Computed values

We ran transition-state theory on HSE06-D3(BJ)//r2SCAN+rVV10 with a ωB97M-V cluster correction on the etch step (*GeH)(*Si)2Si(OH) + HF(g) + H2O(g) → (*Si)2SiF(OH) + *GeH2 + H2O(g) (HF breaking the Si-Ge dimer bond, with H2O as the proton's relay) on Si0.5Ge0.5(100) with each Si–Ge dimer capped by OH at Si and H at Ge, alternating sides along the row (initial d(Si–O) = 1.66 Å, d(Si–Si) = 2.35 and 2.36 Å, d(Si–Ge) = 2.47 Å at the reacting Si, 2.47 Å bond cleaved, 1.22 nm² supercell) (remark: r2SCAN+rVV10 missed its lab check on barriers; one random arrangement of the alloy) and found that its log10 of the rate constant in s⁻¹ for reaction from the adsorbed state at 25 °C is -3.8, its log10 of the rate constant in s⁻¹ for reaction from the adsorbed state at 250 °C is 2.4 and its log10 of the rate constant in s⁻¹ for reaction from the adsorbed state at 600 °C is 5.6.
We ran r²SCAN on an O atom (bonded to 2 Ga and 1 Zn; 2.88 Å from the defect) (the lower in coupling of 2 such) at an O vacancy with one H 4.0 Å away (charge +1; as H on metal; the missing O was bonded to 3 Ga; the metals nearest to the vacant site are Ga at 1.7 Å, Ga at 2.1 Å, Ga at 2.4 Å, Ga at 3.0 Å and Ga at 3.4 Å) in amorphous GaZnO_x (Ga/Zn = 5/1) (remark: such values missed their lab check; a learned potential made the glass; includes a lasting rearrangement of the glass; the sign means little, as η is near 1) and found that its C_Q(¹⁷O) is -4.22 MHz and its quadrupole asymmetry parameter η is 0.95.
We ran RPBE on Re_6 cluster on the clean Ta-terminated θ-TaN(0001) surface (lowest-energy isomer identified, without surface reaction) (remark: the same calculation in r2SCAN+rVV10 missed its lab check; a larger cell may hold a lower, longer shape) and found that its binding energy per atom relative to isolated adatoms (positive = bound) is 0.09 eV, its ΔE for detaching one adatom to infinite separation on the surface is 0.19 eV, its E_form per atom (vs. bulk metal) is 0.71 eV, its energy released per atom on forming the adsorbed cluster from free gas-phase atoms (positive if exothermic) is 6.34 eV, its binding energy relative to separate adsorbed clusters of 4 and 2 atoms (positive if bound) is 0.44 eV and its binding energy relative to separate adsorbed clusters of 3 and 3 atoms (positive if bound) is 0.68 eV.
When CaTiO3 (perovskite, 8 f.u.) with Zn-for-Ti substitution (×1) and O vacancy (×1) (stress-free P1 cell, most stable ordering found, pseudocubic frame with a ≤ b ≤ c) is calculated with PBEsol (remark: not checked against measurements), the lattice parameter a is 3.801 Å, the b-axis lattice constant is 3.817 Å, the lattice constant c is 3.820 Å, the cell volume per formula unit is 55.42 Å³, the average bond angle at the anions bridging octahedra is 153.3 ° and the largest deviation of α, β or γ from 90° is 1.2 °.
We ran PBE0-D3(BJ)/SMD//B3LYP-D4 on the aqueous cleavage of the Si-O bond of Si(OH)3-OC(O)CH3 (a cluster model of deposited SiO2) by acid hydrolysis with H3O⁺ (3 additional explicit water molecules, 1 M etchant, associative mechanism) (remark: this method missed its lab check; probably too high, as the hydronium must stay beside the bond) and found that its reactant-complex free energy at 25 °C, referenced to the free reactants is 20.9 kJ/mol, its Gibbs free energy of the first transition state (Si-O bond formation) relative to the separated reactants at 25 °C is 60.3 kJ/mol, its Gibbs free energy change for forming the intermediate adduct from the separated reactants at 25 °C is 46.2 kJ/mol, its ΔG‡ of the second TS (Si–O scission with H transfer, 25 °C) measured from the separated reactants is 49.4 kJ/mol and its Gibbs energy ΔG of the post-reactive complex relative to the reactants at infinite separation (25 °C) is 11.5 kJ/mol.
We ran DD-r2SCAN on Mg on Hf's site next to interstitial H in HfZrO4 (space group Pc) (net spin 0 μB at charge +1 and 1 μB at charge 0) (remark: one charge is never the lowest (negative U); one vibration describes it poorly; from an extrapolated curve; such values missed their lab check) and found that its Huang–Rhys factor on the q = +1 potential energy surface, starting from the q = 0 structure is 44 and its Huang–Rhys factor on the q = 0 potential energy surface, starting from the q = +1 structure is 120.
We ran HSE06 on the (Ca_Hf–Nb_Hf) defect complex in m-hafnium dioxide (charge 0, spin 1/2, about C1 symmetry, nucleus: O with 2 Hf at 2.09 to 2.21 Å and 1 Ca at 2.27 Å, with the most spin) (remark: this charge is never the stable one) and found that its p-projected spin magnetization within the atom's PAW sphere is 0.667 electrons.
When a freestanding 3.11-nm-thick (110)-oriented thin film of tetragonal copper dialuminide (space group I4/mcm, no. 140) (ordered oxygen adsorption at 4.9 atoms/nm² on the upper face of a slab of 29 atomic planes, each side ending in Al initially 1.35 Å from the Al plane beneath) is calculated with r²SCAN, the z(O) − z(highest film atom) is -0.030 Å and the minimum distance between adsorbed O and its nearest Al neighbor is 1.79 Å.
We ran PBEsol at r2SCAN's lattice on an O_As center in B3 aluminium arsenide (charge +1, C3v symmetry, local vibrational mode: the highest of 5, 2-fold degenerate) (remark: the structure may be metastable in r2SCAN) and found that its harmonic frequency calculated in the 64-atom host supercell with one k-point is 452 1/cm.
When RhCp(CO)2 adsorbed on Rh(211) precovered with 7.9 NH per nm² (A = 1.78 nm²) is calculated with rev-vdW-DF2 (remark: an adsorbate's ring lies on the surface, and has nearly left its metal), the adsorbate C–O bond length is 1.19 Å.
When the reaction SiH3* → SiH2* + H* on Ru/Si-terminated CsCl-type RuSi(110) precovered with 14.4 Si per nm² (0.97 nm² cell) is calculated with rev-vdW-DF2 (remark: this method missed its lab check on clean surfaces' barriers; the barrier may be too high, as the path starts above the reactants' lowest state), the coverage-induced shift of the transition-state energy from its clean-surface value, both relative to the gas phase is 1.17 eV.
We ran HSE06 ΔSCF on a Ga atom (bonded to 1 O at 1.79 Å and 3 N at 1.92 to 1.95 Å; 1.9 Å from the defect's centre; 0.8 Å into the GaN from the interface) at an N dangling bond (backed by three Ga) (charge 0; spin moment 1 μB; 1.0 Å into the GaN from the interface) in a stack of SiO2 on GaN(1-100) (remark: atoms' shifts narrowly missed their lab check; one small model of the interface; the mean of any spin-split line) and found that its EB(Ga 2p, with defect) − EB(Ga 2p, same atom without defect) is -0.05 eV.
When the loss of one H atom from adsorbed CH3CH2OH to the Mo(110) surface, leaving CH2CH2OH* and H*, at a CH2CHCHCH2 precoverage of 1.8 per nm² (A = 1.12 nm²) is calculated with harmonic transition-state theory on rev-vdW-DF2 (remark: this method missed its lab check on clean surfaces' barriers; the layer has a lower arrangement that the search missed), the lg(k_fwd/s⁻¹) at 200 °C is 5.8, the lg(k_fwd/s⁻¹) at 300 °C is 7.0, the lg(k_fwd/s⁻¹) at 400 °C is 7.8 and the log10 of the reverse rate constant in s⁻¹ at 300 °C, per site at unit coverages is 1.7.
When a C atom (in C12H28HfO4; bonded to H, O and 2 C; C-O 1.48 Å, C-C 1.51 Å) of reacted Hf(OiPr)4 (split into C9H21HfO3 (on O) and C3H7O (on Si)) on non-crystalline SiO2 carrying 4.1 OH per nm² of surface (coverage = 0.34/nm2) is calculated with r2SCAN+rVV10 (remark: one small patch, and a learned potential made the glass; the surface is metastable, as it has a lower form; other products may be lower), the C–H bond length is 1.09 Å and the height h above the top non-H atom of the adsorbate-free slab is 0.9 Å.
We ran rev-vdW-DF2 on the band of the bend of OH bonded to two Zr (mixed with the antisymmetric Zr-O stretch of OH bonded to two Zr; the 3rd highest in wavenumber of 4 such; 4 modes per cell) on hydroxylated m-ZrO2(001) with 7.5 bridging OH/nm² (simulation cell of 1.1 nm²) (remark: such values missed their lab check in r2SCAN+rVV10; less sure, as it couples to atoms that were held) and found that its intensity-weighted mean harmonic frequency is 579 1/cm.
We ran rev-vdW-DF2 on the reaction AlH(CH3)2* → Al(CH3)2* + H* on Al-terminated RuAl(100) precovered with 1.9 dmbd per nm² (1.61 nm² cell, dmbd: 2,3-dimethylbutadiene) and found that its r(Al···H) of the scissile bond in the transition structure is 2.17 Å, its absolute value of the transition-state imaginary frequency, frozen slab is 1024 1/cm, its q_Bader(ads) at the TS is -0.37 e and its zero-point energy correction to the forward activation energy is -0.09 eV.